formula	symmetry	case	method	minimum optical phonon frequency ω_min at the Γ point (imaginary modes negative) [1/cm]
PtCoRuSi6	P3m1	-	PET-OMat-S (machine-learned potential)	62.26
alpha-AlLiO2	-	+2.4% [1-100] uniaxial strain, lateral dimensions fixed	rigid-ion Morse (force field)	268.4